DFT results

1. amorphous Ga2O3, nearest metal to an H on metal at an O vacancy holding one H (charge +1): LAK on r2SCAN geometries (remark: such values missed their lab check; a learned potential made the glass; some sites include a lasting rearrangement of the glass) ⁷¹Ga nuclear quadrupole coupling constant C_Q (mean absolute value, 24 sites with Ga in that position) 20.4 MHz, absolute ⁷¹Ga C_Q (lowest of 24 sites where that metal is Ga) 6.7 MHz, highest gallium-71 quadrupolar coupling magnitude C_Q across 24 sites where the atom is gallium 41.4 MHz, 1σ scatter in the magnitude of C_Q(⁷¹Ga) over 24 sites occupied by Ga 8.0 MHz, mean magnitude of the ⁷¹Ga quadrupole coupling constant C_Q over the 14 sites bonded to 3 O and 1 H 21.7 MHz, mean magnitude of the ⁷¹Ga quadrupole coupling constant C_Q over the 10 sites bonded to 4 O and 1 H 18.4 MHz